Calculated properties

Q: What does rev-vdW-DF2//r2SCAN+rVV10 give for the reaction Ru(EtCp)2 → Ru(EtCp)* + EtCp* (Ru(EtCp)2 = bis(ethylcyclopentadienyl)ruthenium) at a full inhibitor layer of p-toluidine (bound by toluidine → C7H8N* + ½ H2; 4.0 per nm²) on bare copper(111) (cell footprint 1.48 nm²) (remark: not checked against measurements; a surface atom is drawn up, over an unknown barrier; from a constrained structure, not a true saddle; the inhibitors move aside, over an unknown barrier)?
A: The ΔE$_{TS}$ (vs. separated reactants) is 3.51 eV and the activation energy from the adsorbed state is 4.07 eV.

Q: What does optB88-vdW//r2SCAN+rVV10 give for the reaction [C6H6N]* + Ta(NMe2)5 → NMe2* + [C6H6N]Ta(NMe2)4* (Ta(NMe2)5 = pentakis(dimethylamido)tantalum) at a full inhibitor layer of aniline (bound by aniline → C6H6N* + ½ H2; 3.9 per nm²), less one molecule per cell, on clean distorted cubic-phase TaN(100) (cell footprint 1.54 nm²) (remark: not checked against measurements; from a constrained structure, not a true saddle; its electronic state is in doubt; the ideal slab's distortion is peculiar to this cell)?
A: The ΔE$_{TS}$ (vs. separated reactants) is 4.96 eV and the activation energy from the adsorbed state is 6.25 eV.